Simulation summary

Within PBEsol, tetragonal ScHf₄Te₄ (space group I4/m, no. 87) is found to have a bulk modulus of 81 GPa. rhombohedral Cu₃S₂ (space group R3̄m, no. 166) was studied in r2SCAN, where its bulk modulus equals 93 GPa. Within r²SCAN+U, rhombohedral FeCrO₃ (space group R3c, no. 161) is found to have a bulk modulus of 224 GPa. tetragonal GeWO₅ (space group P4/n, no. 85) was studied in r2SCAN, where its bulk modulus equals 57 GPa.